[r²SCAN] La(HSO4)3 [P63]: quadrupole coupling size (H) = 0.244 MHz, highest NQR line (H) = 0.191 MHz, field gradient Vzz (S) = 4.69 ×10²¹ V/m², field gradient's asymmetry (S) = 0.16, quadrupole coupling size (S) = 7.87 MHz, highest NQR line (S) = 3.95 MHz
[r²SCAN] Sc₂PtGe₂ [P4/mbm]: unscreened plasma energy of free electrons = 2.24 eV, least unscreened plasma energy over polarisations = 1.88 eV, lowest plasmon = 15.89 eV, sunlight absorbed by an opaque piece = 52 %, daylight through a 10 nm film = 26 %, width of hyperbolic range = 0.00 eV